GaZr₂Sb₃ (P4̄m2), shear strain of +2.4% between the [100] and [001] directions | SevenNet-0 (machine-learned potential) (remark: without LO-TO splitting) | highest zone-center phonon frequency 171 cm-1
InTa₂C (R3m) | r2SCAN meta-GGA | lowest optical phonon at the zone centre (negative if imaginary) 80.06 cm⁻¹